DFT results

PBE0-D3(BJ)//ωB97X-D3(BJ) gives the gas-phase dissociative ionization e⁻ + ZrCl2(OMe)2 → ZrCl2(OMe)⁺ + OCH3 + 2 e⁻ (remark: not checked against measurements) a thermochemical onset at 0 K of 11.86 eV.